compound  system  method  remark  result
Nb_Si defect 2.8 Å beneath the Si/Ti-terminated (131) surface of C54 TiSi₂  indexed with a < b < c  BEEF-vdW on rescaled rev-vdW-DF2 geometries  the same calculation in rev-vdW-DF2 missed its lab check on pure metals  substitutional energy of Nb at the Si site (μ_Nb and μ_Si from the pure solids) 1.12 eV; impurity segregation energy, E(this site) − E(same site type 4.6 Å deep) -0.36 eV
TaSi₂(101̄2) slab with one Zr atom substituted at the Ta site 3.3 Å below its Si-terminated surface  -  BEEF-vdW on rescaled rev-vdW-DF2 geometries  the same calculation in rev-vdW-DF2 missed its lab check on pure metals  substitutional energy of Zr at the Ta site (μ_Zr and μ_Ta from the pure solids) -0.12 eV; impurity segregation energy, E(this site) − E(same site type 4.2 Å deep) -0.10 eV